Simulation summary

We ran r²SCAN+SOC on Sn3As2S6 (P-3, no. 147) and found that its hole conductivity effective mass (directional harmonic mean) is 0.226 m₀.
We ran DFT-PBEsol on Sn2Si5C (I-4, no. 82) (remark: doubtful: the gap is so narrow that the bands may be inverted) and found that its hole conductivity effective mass (directional harmonic mean) is 0.274 m₀.